Calculated properties

We ran r²SCAN with the RPA's correction on a neutral C vacancy in Hf2Nb5C5 (P-1) and found that its V_C formation energy (RPA-corrected) is 2.28 eV.